Simulation summary

Pd2Ba2Si (space group Fdd2, No. 43) by r2SCAN => B0 48 GPa